Simulation summary

| crystal | theory | remark | energy of formation [eV per atom] |
|---|---|---|---|
| CuAl2-type iron distannide | r²SCAN | not the ground state | 0.14 |